{"compound": "a-InGaZnO₄ model prepared by cooling at 270 K/ps", "system": "O atom (bonded to 1 In, 2 Ga and 1 Zn; 3.96 Å from the defect) at interstitial H (charge -1; as H on metal; nearest metals Ga at 1.8 Å, Zn at 1.8 Å, Zn at 2.0 Å, Ga at 2.7 Å and In at 3.5 Å)", "method": "LAK on r2SCAN geometries", "remark": "such values missed their lab check; a learned potential made the glass; usually not the lowest form at this charge", "¹⁷O QCC (C_Q) [MHz]": -2.36}
{"compound": "a-SiO₂ with 4.1 OH/nm²", "system": "reaction O-H* + O-Si(OEt)3* → (O)2Si(OEt)2* + EtOH (later ligand exchange; following O-H* + Si(OEt)4 → O-Si(OEt)3* + EtOH; the grafted Si is bonded to one O of the surface), cell cross-section 1.45 nm² parallel to the surface", "method": "r2SCAN+rVV10", "remark": "one patch of a glass that a learned potential made", "zero-point energy correction to the activation energy [eV]": -0.13, "zero-point energy correction to the reaction energy to the separated products [eV]": -0.05}